Compound; System; Theory; Result
InMe3 adsorbed on bare monoclinic ZrO2(-111); coverage 0.75 per nm², intact; r2SCAN+rVV10; "shortest adsorbate–surface C–Zr distance 2.76 Å; shortest adsorbate–surface In–O distance 2.18 Å; largest Δr(In–C) upon adsorption 0.101 Å"
TMA on the clean ZrN(100) surface; not dissociated, surface concentration 0.73E14 cm-2; r2SCAN+rVV10; "shortest adsorbate–surface C–Zr distance 2.65 Å; shortest adsorbate–surface Al–N distance 1.92 Å; largest Δr(Al–C) upon adsorption 0.086 Å; largest Δr(C–H) upon adsorption 0.013 Å"